Computed values

Task: estimate the r²SCAN+rVV10 result for (cyclopentadienyl)tris(dimethylamido)hafnium adsorbed on a full inhibitor layer of butyltrihydroxysilane (bound by Si(nBu)(OH)3 + H* → SiC4H11O2* + H2O; 2.8 per nm²) on amorphous SiO2 with 4.1 OH/nm² (cell footprint 1.45 nm²) (remark: not checked against measurements; one patch of a glass that a learned potential made; the slab has a lower form).
Answer: adsorption energy for molecular (undissociated) adsorption, negative if favorable -1.00 eV